Calculated properties

TaGe [F-43m]
functional: DFT-r2SCAN
mean atomic volume: 24.6 Å³/atom

La2Zn3MnGe4 [P-4m2], neutral interstitial hydrogen atom, 30-atom supercell, referenced to the pure elements
functional: DFT-r2SCAN
energy of formation: 0.46 eV